Simulation summary

RbCrSe₂O₈ (P-3) by LDA+U => largest local spin magnetic moment μ_spin 2.864 Bohr magnetons
ScB₂N₃ (P6₃/m), keeping the AlB₂N₃ lattice by r²SCAN+rVV10 => direction-averaged hole mass m_h (harmonic mean) 1.714 m0
CoSnO₃ (R-3), uniaxial strain ε = -3% along [0001] by HSEsol => theoretical energy gap 2.5 eV
Sr3Zn4Si2 (C2/m), +1.5% biaxial strain in the (001) plane by PBEsol => atomic volume 24 Å³/atom
Hf₂TlC MAX phase, uniaxial strain ε = +1.5% along [0001] by PBEsol => atomic volume 18 Å³/atom
Ta4WCr3N4 (Amm2) by optB86b-vdW => near-Fermi-level density of states (DOS, window half-width ≈ 0.4 eV) 0.343 states/eV per atom
NbW4Co5 (P4/mmm) by HSE06 => atomic volume 13 Å³/atom
C₂H₉N₄O₄As (Cc) by r²SCAN+D3(BJ) => lowest zone-centre optic mode frequency (negative when imaginary) 34.05 1/cm
Hf3TiSe7Te (P3m1), on the lattice of Hf3ZrSe7Te by PBEsol+DMFT => largest long-lived d-shell local moment in the paramagnetic state 0.036 Bohr magnetons, maximum instantaneous local moment of a d shell 1.490 Bohr magnetons, quasiparticle mass enhancement factor m*/m_b 1.137
Zr₂GeC MAX phase, +2.25% equibiaxial strain in (0001), other strain components zero by PBEsol => near-Fermi-level density of states (DOS, window half-width ≈ 0.2 eV) 0.374 states/eV per atom, strain energy per atom 17.18 meV per atom, avg. in-plane stress (+ = tension) 7.234 GPa
Fe₂CoPt₂Ni₃ (Pmmm) by PBEsol => near-Fermi-level density of states (DOS, window half-width ≈ 0.2 eV) 0.679 states/eV per atom, spin polarization around the Fermi energy -44.35 %, largest local spin magnetic moment μ_spin 2.917 Bohr magnetons
Hf2SnSiO8 (Cmm2) by PBEsol => direction-averaged hole mass m_h (harmonic mean) 1.927 m0
GaPbIO₆ (P312) by GW (G₀W₀@HSE06) => theoretical energy gap 4.5 eV
TiSiC₂ (R3m), ordered R3m structure with 38% unlike-atom pairs by rSCAN (remark: doubtful: it includes the strain energy of another functional's geometry) => E_f -0.2 eV/atom
ZrV₂SeS₅ (Cm) by r²SCAN+rVV10 => near-Fermi-level density of states (DOS, window half-width ≈ 0.2 eV) 0.408 states/eV per atom, spin polarization around the Fermi energy 86.42 %, largest local spin magnetic moment μ_spin 1.252 Bohr magnetons
CsCaBiBr6 (P-31m) by r²SCAN => electron band mass 1.11 m0